Computed values

a C dangling bond (backed by three Si) with added H near the interface of SiO2 on the polar faces of 4H-SiC (model 4), 0.9 Å into the 4H-SiC from interface 2, the C face, (000-1), of 4H-SiC against SiO2 by DFT-r2SCAN (remark: one site in one model; this method missed its lab check) -> C-H bond distance, charge state 0 1.095 angstrom, ω_e of the C-H stretch, charge state 0 3049 cm^-1, anharmonic C–H stretching frequency, charge state 0 2931 cm^-1, harmonic ν̃(C–D) for defect charge 0 2239 cm^-1, anharmonic C-D stretch wavenumber at charge state 0 2174 cm^-1